Ge1 O8 Sn3 in Pmm2, #25
functional: rigid-ion Morse (force field)
energy per atom referenced to the Immm atomic arrangement: 4.738 meV/atom

In1 N3 Y2 in C2/m, #12
functional: DFT (PBE)
remark: doubtful: it includes the strain energy of another functional's geometry
energy per atom referenced to the Immm atomic arrangement: -1.832 meV/atom